Calculated properties

Compound	Space group	Theory	Remark	Energy of mixing from Cs2CaI4 and Cs2CaCl4 in the I4/mmm structure [meV/atom]
Cs2CaI2Cl2	I4/mmm	DFT-LDA	doubtful: it includes the strain energy of another functional's geometry	82.30
Cs₂CaICl₃	Immm, No. 71	GGA-PBEsol	doubtful: the cell and its end members may not have kept one structure	56.63